Simulation summary

When a surface Zr atom (bonded to 6 O and H; 1.3 Å below the adsorbate-free surface's top heavy atom) beside reacted B2H6 (rearranged) on hydroxylated monoclinic ZrO2(-111) surface (4.5 bridging OH/nm²) (areal coverage of 0.75 per square nanometer) is calculated with r2SCAN ΔSCF on r2SCAN+rVV10 geometries (remark: its lab check passed, but had no case like this; other products may be lower; less sure for a transition metal in a compound), the core-level Zr 3d5/2 binding-energy shift (relative to the substrate's own line) is 0.41 eV, the initial-state part of the Zr 3d5/2 shift (relative to the substrate's own line) is 0.33 eV and the final-state (screening) part of the Zr 3d5/2 shift (relative to the substrate's own line) is 0.08 eV.